According to MACE-MPA-0 (machine-learned potential), CaYSeS in P4/mmm (1 + 1 superlattice) has a GH of 43.67 GPa, a Young's modulus E in the Hill approximation of 107.6 GPa, a single-crystal elastic constant C11 of 121.5 GPa, a single-crystal elastic constant C12 of 59.48 GPa, a single-crystal elastic constant C13 of 21.67 GPa and a single-crystal elastic constant C33 of 154.7 GPa. According to GGA-PBEsol, Ti4PdCu in Cmmm has a N(E) within ~0.4 eV of EF of 0.743 states/eV per atom. At the GGA-PBEsol level, HfTiPd6 in P4/mmm (2/2 SL) shows a volume per atom of 15.0 Å³/atom. At the r²SCAN level, Nb2Ru4TiAl in P4/mmm (1 + 1 superlattice) shows a volume per atom of 14.8 Å³/atom. According to HSE06, Ti2Tc2NiPdAl2 in P-4m2 (2 + 2 superlattice) has a calculated band-gap energy of 0.00 eV. According to LAK, Nb2Fe in I4/mcm has a calculated band-gap energy of 0.00 eV. According to HSE06, Ti6TlInN2 in P4/mmm (2/2 SL) has a calculated band-gap energy of 0.00 eV. At the SevenNet-0 (machine-learned potential) level, Pt5Cd in Cmmm shows a K0 of 201 GPa. At the optPBE-vdW level, Co4LiGaGe2 in P4/nmm (2/2 SL) shows a N(E) within ~0.4 eV of EF of 0.609 states/eV per atom, a spin polarization around the Fermi energy of 5.73 % and a largest on-site spin moment of 0.441 Bohr magnetons. At the GGA-PBEsol level, LiBC in P63/mmc shows a direction-averaged hole mass mh (harmonic mean) of 0.601 mₑ. At the r²SCAN level, Heusler TaNi2Al shows a ν (Hill average) of 0.360, a longitudinal sound velocity vl (polycrystalline) of 5.358 km/s, a transverse acoustic velocity vT in polycrystalline form of 2.502 km/s and a Debye temperature from elastic wave velocities of 356.1 K. Measurements on it find a Debye temperature of 299 K (Heusler). According to TASK, BaSrMg2P2H2 in P3m1 (1/1 SL) has a me* of 0.48 mₑ. According to HSE06, Cu2C2N2SeS in Pm (1 + 1 superlattice) has a heat of formation of 0.16 eV/atom. At the EV93 level, BaCuAs in P63/mmc shows a N(E) within ~0.4 eV of EF of 0.142 states/eV per atom. At the PET-OMAD-S (machine-learned potential) level, La2Pt2CuAuZn4 in P-4m2 (1/1 SL) (remark: doubtful: it relaxed to a cell whose proportions differ from the given one's by over 8%) shows a K0 of 94 GPa. According to PET-OMat-S (machine-learned potential), Mg4S2SeTe in P-4m2 has a volume per atom of 26.6 Å³/atom.